At the r²SCAN level, orthorhombic Al3Ni3PtCo (Amm2, orthorhombic) (+0.5% isotropic strain within the (010) plane) shows a volume of 12 Å³/atom.